{"compound": "ScIn7Si8O28", "space_group": "C2", "system": "(11-3) surface", "method": "r²SCAN", "surface energy [J/m²]": 1.4}
{"compound": "Zn7In8SnP8S8", "space_group": "P1", "system": "(-412) surface", "method": "r²SCAN", "surface energy [J/m²]": 0.6}
{"compound": "Sc6Mg2C", "space_group": "Fm-3m", "system": "(100)-oriented surface", "method": "r²SCAN", "surface energy [J/m²]": 1.2}
{"compound": "Gd2Os", "space_group": "I4/mmm", "system": "(001)-oriented surface", "method": "r²SCAN+rVV10", "surface energy [J/m²]": 0.8}
{"compound": "Zn2SeS", "space_group": "I-42d", "system": "(110)-oriented surface", "method": "r²SCAN", "surface energy [J/m²]": 0.5}
{"compound": "Zn2AsN3", "space_group": "Cmc21", "system": "(001) surface", "method": "r²SCAN", "remark": "may be polar", "surface energy [J/m²]": 1.7}
{"compound": "NaLuTi2O6", "space_group": "Pmc21", "system": "(111)-oriented surface", "method": "r²SCAN", "surface energy [J/m²]": 1.3}
{"compound": "In2SnSe", "space_group": "I-42d", "system": "(102)-oriented surface", "method": "r²SCAN+rVV10", "surface energy [J/m²]": 0.5}